| Crystal | Space group | System | Functional | Result |
|---|---|---|---|---|
| (110) tetragonal Hf1 N5 Sc4 surface | No. 139 | - | r²SCAN | surface energy 1.47 J m-2 |
| triclinic Ag1 In1 S5 Zn3 | No. 1 | - | HSE06 with spin-orbit coupling where it matters, averaged at 300 K, over all directions | average effective mass of holes with the HSE06 hybrid functional 1.17 m0 |
| tetragonal Co1 Ga2 | No. 123 | dilute limit of Ag doping | r²SCAN | ΔH$_{sol}$(Ag) 0.59 eV; silver solution energy E$_{sol}$ at saturation 0.59 eV; relaxation volume of the Ag solute 4.7 Å³; Ag–vacancy binding energy 0.10 eV |
| SrCaYBiO6 | P-1 | - | the study of doping limits (r2SCAN, against HSE06's band edges) | n-type Fermi-level limit below E$_C$ 1.34 eV; p-type doping limit above the VBM 2.03 eV |
| TiSn7O16 | Immm | Au on Sn's site | the study of a defect (r2SCAN, against HSE06's band edges) | formation energy of the defect with the Fermi level at mid-gap, under growth conditions that favour it 3.04 eV |
| tetragonal Nb6 Ru1 Zn1 | No. 123 | - | r²SCAN | K$_0$ 186 GPa |
| rhombohedral Rb1 Sc1 Se2 | No. 166 | - | HSE | calculated direct gap E$_g$^dir 3.12 eV |
| tetragonal Cu1 Hf7 O32 Zr8 | No. 121 | - | r²SCAN | largest atomic magnetic moment 1.04 μ_B; J$_s$ 0.00 T; magnetic energy difference ΔE = E$_{other}$ − E$_{FM}$ (lowest-energy other order) -6 meV per magnetic atom |